{"formula": "missing O atom near the interface of a SiO2 film on GaN(1-100)", "case": "z = 0.7 Å into amorphous SiO2, with z = 0 at interface 1", "xc": "HISS", "remark": "one site in one model; the same calculation in HSE06 missed its lab check", "transition level above valence band of GaN (+2/+1) [eV]": 0.51, "transition level above valence band of GaN (+1/0) [eV]": 1.60}
{"formula": "amorphous In-Ga-Zn oxide (In:Ga:Zn = 5:1:3)", "case": "Zn atom (bonded to 4 O at 1.94 to 2.04 Å), defect-free, quenched sample 6", "xc": "r2SCAN with semicore states", "remark": "such values missed their lab check; a learned potential made the glass", "quadrupole coupling C_Q of ⁶⁷Zn [MHz]": 19.8}
{"formula": "the gas-phase dissociative electron attachment e⁻ + W(CO)4(thf) → W(CO)4⁻ + THF", "case": "thf: tetrahydrofuran", "xc": "B2GP-PLYP-D3(BJ)//ωB97X-D3(BJ)", "remark": "not checked against measurements", "thermochemical threshold energy at 0 K [eV]": -0.25}
{"formula": "gaseous SnCl3I", "case": "name: trichloroiodotin", "xc": "binary-encounter-Bethe (BEB) theory on Hartree-Fock orbitals with an ωB97M-V threshold", "remark": "this method missed its lab check", "peak total electron-impact ionization cross section [Å²]": 17.0}
{"formula": "bare anatase TiO2(101)", "case": "ordered monolayer of the phosphonic acid C11H26NO3P (R-PO(OH)2 → RPO3H* + H*, R = 11-aminoundecyl, H* on a surface anion), 2.58 molecules per nm², 1 per cell", "xc": "r2SCAN+rVV10 on rev-vdW-DF2 geometries", "remark": "this kind of calculation missed its lab check; such changes were mostly too negative", "change in work function on coating (the step in the vacuum level, with no band bending) [eV]": -1.64}
{"formula": "Ge–Si oxidation reaction between HO2⁻ and the Ge(SiH3)(OH)F–SiH3 molecular cluster model of SiGe in aqueous solution", "case": "3 additional explicit water molecules, 1 M etchant, stepwise oxidation", "xc": "ωB97M-V/SMD//B3LYP-D4", "remark": "this method missed its lab check; the change with temperature is unreliable; ωB97M-V's barriers for Ge and SiGe are far above those from measured etch rates", "Gibbs energy barrier at 80 °C (largest rise from the reactants or any minimum reached first, even off the path) [kJ/mol]": 54.2, "log10 of the Eyring rate per bond in s⁻¹ (80 °C, 1 mol/L of etchant)": 4.8}
{"formula": "titanium aluminide (TiAl)", "sg": "P4/mmm", "case": "L1₀, (001)[110] shear, other stresses relaxed", "xc": "RPBE", "remark": "the same calculation in r2SCAN missed its lab check; in r2SCAN an instability sets in before the peak", "ideal shear strength (first peak of the true stress) [GPa]": 15.3}
{"formula": "O vacancy with 2 N in place of 2 O beside it near the interface of Al2O3 on Si(001)", "case": "0.2 Å inside the amorphous Al2O3 layer from interface 1, the top (001) Si face", "xc": "r2SCAN", "remark": "one site in one model; includes a wider rearrangement of the stack; its rebonding leaves an atom further out short of a bond; the same calculation in HSE06 missed its lab check", "transition level above valence band of Si (+1/-2) [eV]": 0.07}
{"formula": "α-Al2O3", "sg": "R-3c", "case": "Na on Al's site, charge -1, spin 1/2, about C1 symmetry, nucleus: O with 4 Al at 1.87 to 2.04 Å, 2.18 Å from the atom with the most spin", "xc": "r2SCAN on HSE06 geometries", "quadrupole coupling eQVzz/h of ¹⁷O [MHz]": -4.57, "net spin on the atom (in its Voronoi cell) [electrons]": 0.267}
{"formula": "tungsten (W)", "sg": "Im-3m", "case": "aluminum as a solute on the (110) face, Al adsorbed on the terrace of unreconstructed stepped (5 4 -1), with 11.6 Å terraces and step edges parallel to [1-11], one adatom every 8.2 Å along the step direction", "xc": "PBEsol", "height above the unrelaxed terrace [Å]": 1.88, "shortest Al-W distance [Å]": 2.56}
{"formula": "gaseous CoBr(CO)2", "case": "name: bromodicarbonylcobalt", "xc": "binary-encounter-Bethe (BEB) theory on G0W0 levels//ωB97X-D3(BJ)", "remark": "not checked against measurements", "total electron-impact ionization cross section at 70 eV [Å²]": 13.3, "total electron-impact ionization cross section at 100 eV [Å²]": 13.5, "total electron-impact ionization cross section at 200 eV [Å²]": 11.6, "total electron-impact ionization cross section at 500 eV [Å²]": 7.40, "total electron-impact ionization cross section at 1000 eV [Å²]": 4.66}
{"formula": "dissociation of adsorbed CCCHCHO into adsorbed CHCHCC and O on Rh(100)", "xc": "optB88-vdW//rev-vdW-DF2", "remark": "the same calculation in rev-vdW-DF2 missed its lab check", "activation barrier from the adsorbed reactant [eV]": 1.17}